Simulation summary

At the HSE06 level, Zr(Al)–O(N) in aluminum nitride (charge -1, spin 1/2, about Cs symmetry, nucleus: Al with 4 N at 1.85 to 1.89 Å, 3.32 Å from the atom with the most spin, mean of 2 alike) (remark: the isotropic part lacks core polarization) shows a ²⁷Al isotropic hyperfine coupling constant of 23.6 MHz and a ²⁷Al anisotropic hyperfine constant b (A∥ = a + 2b) of 1.40 MHz.